DFT results

## the gas-phase dissociative ionization e⁻ + BHFCl → BFCl⁺ + H + 2 e⁻
r2SCAN-D4//ωB97X-D3(BJ) results
remark: not checked against measurements
thermochemical reaction threshold ΔE(0 K): 12.31 eV

## clean Mo(110), reaction MoOCl4 → MoOCl3* + Cl* at a full inhibitor layer of butylphosphonic acid (bound by BuPO3H2 → PC4H10O3* + ½ H2; 5.9 per nm²), surface cell area 1.54 nm², p = 10 Pa
transition-state theory on rev-vdW-DF2//r2SCAN+rVV10 results
remark: not checked against measurements; each molecule is taken to wait as the bound ion; from a constrained structure, not a true saddle; the adsorbed precursor is ionized, so this holds only at about one per cell; the final products' energy is unknown; with estimated vibrations
log10 of the net rate per site in s⁻¹ at 250 °C, for this reaction in the absence of competing ones: -58.0
log10 of the net rate per site in s⁻¹ at 400 °C, for this reaction in the absence of competing ones: -43.7
log10 of the net rate per site in s⁻¹ at 550 °C, for this reaction in the absence of competing ones: -35.8

## bond scission of adsorbed SiH$_{2}$ that gives SiH* and H* on iridium (211)
rev-vdW-DF2 results
remark: not checked against measurements
energy of reaction with all species adsorbed separately: -1.74 eV

## C (space group Fd$\bar{3}$m), boron in an interstitial position (B$_{\mathrm{i}}$), -1 charge state, 1 × 10²⁰ defects per cm³, excluding phonon scattering by free carriers
PBEsol (partly with r2SCAN force constants) + T-matrix and Boltzmann transport results
remark: the same calculation in r2SCAN missed its lab check on dopants that give free carriers; from a small supercell, whose images affect the defect strongly
average phonon-defect relaxation rate 1/τ at 4 THz, force-constant change only: 0.34 ns⁻¹
average phonon-defect relaxation rate 1/τ at 6 THz, force-constant change only: 2.1 ns⁻¹
average phonon-defect relaxation rate 1/τ at 8 THz, force-constant change only: 10 ns⁻¹
average phonon-defect relaxation rate 1/τ at 12 THz, force-constant change only: 180 ns⁻¹
average phonon-defect relaxation rate 1/τ at 16 THz, force-constant change only: 130 ns⁻¹
average phonon-defect relaxation rate 1/τ at 24 THz, force-constant change only: 120 ns⁻¹

## amorphous HfO$_{2}$ film surface with an areal OH density of 6.7/nm², methoxytrimethylsilane adsorbed, A = 1.19 nm² per cell
transition-state theory on rev-vdW-DF2//r2SCAN+rVV10 results
remark: not checked against measurements; one patch of a glass that a learned potential made
Arrhenius E$_{a}$ for molecular desorption at 250 °C: 0.93 eV
log10 of the molecular desorption rate constant in s⁻¹ at 150 °C: 7.7
log10 of the molecular desorption rate constant in s⁻¹ at 250 °C: 9.8
log10 of the molecular desorption rate constant in s⁻¹ at 350 °C: 11.2
log10 of the molecular desorption rate constant in s⁻¹ at 450 °C: 12.2

## gaseous La(CF3), name: (trifluoromethyl)lanthanum
ωB97M-V//ωB97X-D3(BJ) results
remark: not checked against measurements; spin-contaminated
adiabatic IE with rearrangement upon ionization: 3.70 eV

## gas-phase protolysis Cu(Me-amd) + CH3OH → Cu(CH3O) + HMe-amd, HMe-amd: N,N'-dimethylacetamidine, Me-amd: N,N'-dimethylacetamidinate
collision-limit rate theory on ωB97M-V//ωB97X-D3(BJ) results
remark: this method missed its lab check on rates; no saddle was found, and the real rate may be far lower; the pair may be trapped as a complex
base-10 logarithm of an upper bound on the probability of reaction per collision (100 °C, high-pressure limit): -6.9
base-10 logarithm of an upper bound on the probability of reaction per collision (200 °C, high-pressure limit): -5.3
base-10 logarithm of an upper bound on the probability of reaction per collision (300 °C, high-pressure limit): -4.2
base-10 logarithm of an upper bound on the probability of reaction per collision (400 °C, high-pressure limit): -3.5

## Si2H6 adsorbed on Si(110), with one H on each top Si atom, coverage 0.80 per nm², intact
r2SCAN+rVV10 results
E$_{def}$,surf: 0.00 eV
adsorbate distortion energy: 0.00 eV
adsorbate-surface interaction energy relative to the deformed fragments: -0.22 eV
non-local dispersion part of the adsorption energy: -0.17 eV

## ZnInGaO4 (space group R3m), Nb on In's site, ordered model, charge +2
HSE06 (partly with r2SCAN force constants) + T-matrix results
remark: not checked against measurements; the defect's scattering is probably a little low; a weak resonance can come from the cell's size; the change in the bonds probably reaches beyond the atoms calculated; the real, disordered material conducts heat much less well
resonant frequency of phonon–defect scattering: 2.0 THz

## Ni2Si (space group Pnma)
PBEsol on rescaled r2SCAN geometries results
remark: not checked against measurements
ballistic conductance per cross-sectional area of the bulk crystal for [001] transport at room temperature: 0.612 ×10¹⁵ S/m²

## the gas-phase reaction GeMe3(OPh) → GeMe3 + OPh
a collision-limit estimate on r2SCAN-D4//PBE0-D3(BJ) results
remark: not checked against measurements
log10 of an upper bound on the high-pressure rate constant in s⁻¹ at 200 °C: -14.4
log10 of an upper bound on the high-pressure rate constant in s⁻¹ at 300 °C: -8.5
log10 of an upper bound on the high-pressure rate constant in s⁻¹ at 400 °C: -4.3

## thermal ABC-type ALD of CoSi$_{2}$ (A = CoCl$_{2}$, B = SiHCl$_{3}$, C = H$_{2}$) on Si-terminated CoSi$_{2}$(111), doses: 10 Pa for 2 s then 100 Pa for 10 s then 100 Pa for 10 s, with 5 s purges
a mean-field microkinetic model on optB88-vdW//rev-vdW-DF2 (worse than guessing on published processes) results
remark: this model missed its lab check; growth from the precursor alone may be false; some by-products' volatility is assumed; saturation is unsure, as dense layers rebuild the surface; self-limited growth, off the film's composition; the amount may depend on the film's assumed reach
net growth per cycle (GPC) of Co at 300 °C: 14 atoms/nm²
net growth per cycle (GPC) of Si at 300 °C: 7.7 atoms/nm²
net growth per cycle (GPC) of Co at 400 °C: 19 atoms/nm²
net growth per cycle (GPC) of Si at 400 °C: 19 atoms/nm²